Computed values

Formula & Symmetry & Case & Functional & Remark & Result & measured \\
\hline
Sn$_2$Ir & Fm$\bar{3}$m & at 2 GPa & SCAN & - & N(E) within ~0.2 eV of E$_F$ 0.367 states/eV per atom; Fermi-surface average of v$_F$ 8.536 10⁵ m/s & - \\
Ga$_2$PdLi & Fm$\bar{3}$m & +0.8% biaxial strain in the (001) plane & PBE & - & N(E) within ~0.2 eV of E$_F$ 0.236 states/eV per atom; Fermi-surface average of v$_F$ 10.36 10⁵ m/s & - \\
CuCd & P4mm & - & vdW-DF2 & - & N(E) within ~0.2 eV of E$_F$ 0.291 states/eV per atom & - \\
GaSb & Fm-3m & - & r2SCAN & - & N(E) within ~0.2 eV of E$_F$ 0.560 states/eV per atom; Fermi-surface average of v$_F$ 11.54 10⁵ m/s & - \\
Ni2AuSn & Fm-3m & - & PW91 & - & N(E) within ~0.2 eV of E$_F$ 0.514 states/eV per atom; Fermi-surface average of v$_F$ 6.802 10⁵ m/s & - \\
CoCu$_3$ & Imm2 & - & PBEsol & - & N(E) within ~0.2 eV of E$_F$ 0.775 states/eV per atom; Fermi-surface average of v$_F$ 3.047 10⁵ m/s; spin polarization near the Fermi level -47.40 %; largest on-site spin moment 1.275 Bohr magnetons & - \\
HfN (hafnium mononitride) & Fm$\bar{3}$m & on the lattice of HfC & PBEsol & - & N(E) within ~0.2 eV of E$_F$ 0.329 states/eV per atom; Fermi-surface average of v$_F$ 10.25 10⁵ m/s & - \\
CdSiN2 & P-6m2 & - & r²SCAN+D3(BJ) & - & N(E) within ~0.2 eV of E$_F$ 0.384 states/eV per atom; Fermi-surface average of v$_F$ 4.010 10⁵ m/s & - \\
D022 tantalum trialuminide & I4/mmm & - & PBE & - & N(E) within ~0.2 eV of E$_F$ 0.155 states/eV per atom; Fermi-surface average of v$_F$ 3.441 10⁵ m/s & - \\
FeNi & R-3m & - & BLYP & - & N(E) within ~0.2 eV of E$_F$ 0.842 states/eV per atom; Fermi-surface average of v$_F$ 3.682 10⁵ m/s; spin polarization near the Fermi level -54.74 %; largest on-site spin moment 2.429 Bohr magnetons & Fe0.5Ni0.5 (alloy, Fm-3m): ordered moment = 2.6 μB (for Fe, neutron diffraction and magnetometry) \\
AlIn$_2$NSb$_2$ & I$\bar{4}$m2 & - & LDA & - & N(E) within ~0.2 eV of E$_F$ 0.309 states/eV per atom; C11 68.92 GPa; C12 77.97 GPa; C13 58.19 GPa; C33 78.41 GPa; C44 27.68 GPa & - \\
NbTaAsP & Imm2 & +2% uniaxial strain along [100] & SCAN & doubtful & N(E) within ~0.2 eV of E$_F$ 0.140 states/eV per atom & - \\
Al$_2$CaSrO$_6$ & P4/mmm & - & LDA (VWN) & - & N(E) within ~0.2 eV of E$_F$ 0.643 states/eV per atom & - \\
WN & C2/m & - & RPBE & - & N(E) within ~0.2 eV of E$_F$ 0.198 states/eV per atom; Fermi-surface average of v$_F$ 5.889 10⁵ m/s & - \\
SnGe & P63/mmc & - & r2SCAN & - & N(E) within ~0.2 eV of E$_F$ 0.501 states/eV per atom; isotropic shear modulus μ (Hill approximation) 20.63 GPa; VRH Young's modulus 55.38 GPa; E − E(P3m1) 210.6 meV/atom; Poisson's ratio (Hill) 0.342; longitudinal acoustic velocity (polycrystalline average) 3.611 km s⁻¹ & - \\
PbGeMo$_2$Te$_6$ & R3 & +2% biaxial strain in the (0001) plane & LDA & - & N(E) within ~0.2 eV of E$_F$ 0.577 states/eV per atom; spin polarization near the Fermi level 39.89 %; largest on-site spin moment 1.643 Bohr magnetons & - \\
SrNi2Ge2 & I4/mmm & at 3 GPa & PBE & - & N(E) within ~0.2 eV of E$_F$ 0.650 states/eV per atom & - \\
Co$_3$Fe$_5$ & C2/m & -1.2% biaxial strain in the (001) plane & PBEsol & - & N(E) within ~0.2 eV of E$_F$ 0.782 states/eV per atom; spin polarization near the Fermi level -39.90 %; largest on-site spin moment 2.507 Bohr magnetons; average of the two in-plane principal stresses (tension taken as positive) -5.074 GPa & - \\
Mn$_2$PbGeO$_6$ & P4mm & - & LDA & doubtful & N(E) within ~0.2 eV of E$_F$ 0.166 states/eV per atom; spin polarization near the Fermi level 79.82 % & - \\
TiTe2 & - & sheet & rSCAN & - & N(E) within ~0.2 eV of E$_F$ 0.381 states/eV per atom & - \\
TiLaO$_2$S & P4/mmm & - & LAK & - & N(E) within ~0.2 eV of E$_F$ 0.379 states/eV per atom & - \\
WP2 & C2/m & -0.5% biaxial strain in the (001) plane & PBE & - & N(E) within ~0.2 eV of E$_F$ 0.286 states/eV per atom; strain energy E$_s$ 0.836 meV/atom; average of the two in-plane principal stresses (tension taken as positive) -1.804 GPa & - \\
CSi$_7$ & Cm & +0.75% biaxial strain in the (001) plane & GFN1-xTB (tight binding) & - & N(E) within ~0.2 eV of E$_F$ 0.039 states/eV per atom; strain energy E$_s$ 1.177 meV/atom; average of the two in-plane principal stresses (tension taken as positive) 1.300 GPa & - \\
CuSbS$_2$ (copper antimony disulfide) & R3m & - & revTPSS & - & N(E) within ~0.2 eV of E$_F$ 0.555 states/eV per atom; Fermi-surface average of v$_F$ 4.646 10⁵ m/s & - \\